Computed values

Crystal; Symmetry; Method; Result
In₂Ga₄PSbAs₄; #6; DFT (PBE); "density 5.084 g/cc; average nearest-neighbor distance 2.503 Å; a-axis lattice constant 7.286 Å; lattice parameter b 4.200 Å; cell length c 10.26 Å; angle between the a and c axes of the conventional cell 90.23 °"
Y₄Pt₄SnGe₃; #215; r2SCAN meta-GGA; "density 9.030 g/cc; average nearest-neighbor distance 2.791 Å; a-axis lattice constant 6.470 Å; mean Sn–neighbor distance (4 nearest neighbors) 2.832 Å; mean Ge–neighbor distance (4 nearest neighbors) 2.792 Å"
ScGeSbTeSe₃; #6; rev-vdW-DF2; "density 5.468 g/cc; average nearest-neighbor distance 2.728 Å; a-axis lattice constant 6.869 Å; lattice parameter b 3.982 Å; cell length c 13.64 Å; angle between the a and c axes of the conventional cell 100.5 °"
Pd12InPb3; Im-3m; DFT-LDA; "density 13.17 g/cc; average nearest-neighbor distance 2.804 Å; a-axis lattice constant 7.979 Å; mean In–neighbor distance (12 nearest neighbors) 2.800 Å; mean Pb–neighbor distance (12 nearest neighbors) 2.828 Å"